{"compound": "FeCo7", "space_group": "No. 47", "method": "PBEsol+SOC", "remark": "doubtful: it includes the strain energy of another functional's geometry", "energy relative to the Fm-3m structure [meV/atom]": 4.98}
{"compound": "Cu2Ge", "space_group": "No. 129", "method": "TM", "remark": "doubtful: it includes the strain energy of another functional's geometry", "energy relative to the Fm-3m structure [meV/atom]": -155.3}
{"compound": "AuPF6", "space_group": "No. 216", "method": "optB86b-vdW", "remark": "doubtful: it includes the strain energy of another functional's geometry", "energy relative to the Fm-3m structure [meV/atom]": -46.41}
{"compound": "potassium hexafluoroaluminate (K3AlF6)", "space_group": "No. 148", "method": "PBEsol+D3(BJ)", "energy relative to the Fm-3m structure [meV/atom]": -23.40}
{"compound": "magnesium germanide (Mg2Ge)", "space_group": "No. 129", "method": "optB88-vdW", "remark": "doubtful: it includes the strain energy of another functional's geometry", "energy relative to the Fm-3m structure [meV/atom]": 100.9}
{"compound": "K2SnI6", "space_group": "P21/c", "method": "DFT (PBEsol)", "energy relative to the Fm-3m structure [meV/atom]": -32.04}
{"compound": "Ca2Rh", "space_group": "No. 62", "method": "OFR2", "remark": "doubtful: it includes the strain energy of another functional's geometry", "energy relative to the Fm-3m structure [meV/atom]": -73.25}
{"compound": "ScPb2TaO6", "space_group": "I4/m", "method": "MACE-MPA-0+D3(BJ) (machine-learned potential)", "energy relative to the Fm-3m structure [meV/atom]": -15.70}
{"compound": "Sr2MnNbO6", "space_group": "No. 87", "method": "AM05", "remark": "doubtful: it includes the strain energy of another functional's geometry", "energy relative to the Fm-3m structure [meV/atom]": -9.42}
{"compound": "VCu3", "space_group": "No. 194", "method": "LDA (VWN)", "remark": "not the ground state; doubtful: it includes the strain energy of another functional's geometry", "energy relative to the Fm-3m structure [meV/atom]": 86.04}
{"compound": "MnCu2Ga", "space_group": "P4/mmm", "method": "HSE06 hybrid DFT", "remark": "not the ground state; doubtful: it includes the strain energy of another functional's geometry", "energy relative to the Fm-3m structure [meV/atom]": 77.76}
{"compound": "AgPd2Zn", "space_group": "No. 225", "system": "initial space group I4/mmm", "method": "HSE06 hybrid DFT", "energy relative to the Fm-3m structure [meV/atom]": -1.03, "Poisson's ratio (Hill average)": 0.392}
{"compound": "PtPdSi2", "space_group": "P4/mmm", "method": "DFT-LDA", "remark": "doubtful: it includes the strain energy of another functional's geometry", "energy relative to the Fm-3m structure [meV/atom]": 24.50}
{"compound": "Ba2LuRuO6", "space_group": "No. 225", "system": "initial space group P-1", "method": "SOGGA", "remark": "not the ground state", "energy relative to the Fm-3m structure [meV/atom]": 0.00}
{"compound": "Fe3Zn", "space_group": "No. 71", "method": "RPA@PBEsol", "remark": "doubtful: it includes the strain energy of another functional's geometry", "energy relative to the Fm-3m structure [meV/atom]": 2.76}
{"compound": "Ni2CuSn", "space_group": "No. 59", "method": "WC", "remark": "doubtful: it includes the strain energy of another functional's geometry", "energy relative to the Fm-3m structure [meV/atom]": -11.27}